| Formula | Symmetry | Functional | Result | measured |
|---|---|---|---|---|
| Fe13Si3 | Pm-3m | r²SCAN | theoretical density 7.43 g/cm³; energy above the lowest-energy combination of other phases 17 meV atom⁻¹; cohesive energy Ec 4.82 eV/atom; total density of states (TDOS) at EF 0.72 per eV per atom | - |
| Mg3HgSe4 | P-43m | r²SCAN+rVV10 | theoretical density 4.58 g/cm³; energy above the lowest-energy combination of other phases 31 meV atom⁻¹; cohesive energy Ec 3.26 eV/atom | - |
| ZrGaAl₂ | I4/mmm | r²SCAN | theoretical density 5.11 g/cm³; energy above the lowest-energy combination of other phases 17 meV atom⁻¹; cohesive energy Ec 4.45 eV/atom; total density of states (TDOS) at EF 0.29 per eV per atom | - |
| WB2 | R-3m | r²SCAN | theoretical density 12.27 g/cm³; energy above the lowest-energy combination of other phases 23 meV atom⁻¹; cohesive energy Ec 7.12 eV/atom; total density of states (TDOS) at EF 0.28 per eV per atom | WB2 (phase not stated): density = 13 g/cm³ |
| Mo₁₆Ru₁₉Ir₁₈Zn₂₇ | P-4m2 | r²SCAN | theoretical density 12.80 g/cm³; energy above the lowest-energy combination of other phases 116 meV atom⁻¹; cohesive energy Ec 4.85 eV/atom; total density of states (TDOS) at EF 0.51 per eV per atom | - |
| BaY6ThON7 | P4/mmm | r²SCAN+rVV10 | theoretical density 6.69 g/cm³; cohesive energy Ec 6.45 eV/atom; total density of states (TDOS) at EF 0.118 per eV per atom | - |
| ScW₂AlB₄ | P6₃/mmc | r²SCAN | theoretical density 9.19 g/cm³; energy above the lowest-energy combination of other phases 95 meV atom⁻¹; cohesive energy Ec 6.55 eV/atom; total density of states (TDOS) at EF 0.36 per eV per atom | - |
| chalcopyrite BeGeAs₂ | - | r²SCAN+rVV10 | theoretical density 4.90 g/cm³; energy above the lowest-energy combination of other phases -66 meV atom⁻¹; cohesive energy Ec 3.76 eV/atom | - |
| Ti4Ir2Au2Zn | I4/mmm | r²SCAN | theoretical density 12.14 g/cm³; energy above the lowest-energy combination of other phases 64 meV atom⁻¹; cohesive energy Ec 5.19 eV/atom; total density of states (TDOS) at EF 0.59 per eV per atom | - |
| Zn₃Ga₄Al₃Ge₃N₁₃ | P2₁ | r²SCAN | theoretical density 5.48 g/cm³; energy above the lowest-energy combination of other phases 9 meV atom⁻¹; cohesive energy Ec 4.59 eV/atom | - |
| CuAlO2 | Pna21 | r²SCAN | theoretical density 4.63 g/cm³; energy above the lowest-energy combination of other phases 201 meV atom⁻¹; cohesive energy Ec 5.38 eV/atom | CuAlO2 (rhombohedral, R-3m): density = 5.104 g/cm³ (X-ray) |
| NiRu₂Al₃ | Cmmm | r²SCAN | theoretical density 7.40 g/cm³; energy above the lowest-energy combination of other phases -16 meV atom⁻¹; cohesive energy Ec 5.45 eV/atom; total density of states (TDOS) at EF 0.22 per eV per atom | - |